Calculated properties

When Ga3AsSe3Te3 (R3m) is calculated with r2SCAN+D3(BJ), the formation energy is -0.29 eV/atom.
When ZrCu3S4 (I-42m) is calculated with r2SCAN+SOC (remark: doubtful: it includes the strain energy of another functional's geometry), the formation energy is -0.80 eV/atom.
We ran HSE06 on V2TaWGe8 (P-1) and found that its formation energy is -0.11 eV/atom.
When AgAuZnCl4 (I-4) is calculated with PBEsol, the formation energy is -0.57 eV/atom.
When ZrNi2Sn (P63/mmc) is calculated with MACE-MPA-0 (machine-learned potential), the formation energy is -0.56 eV/atom.
We ran optB88-vdW on Ca3La3Rh3PdPt2 (C2) (remark: doubtful: it includes the strain energy of another functional's geometry) and found that its formation energy is -0.87 eV/atom.
We ran PET-OMat-S+D3(BJ) (machine-learned potential) on GaSbSe4 (P-42c) and found that its formation energy is -0.19 eV/atom.
When Sn2SiGe2 (Cm) is calculated with r2SCAN, the formation energy is 0.09 eV/atom.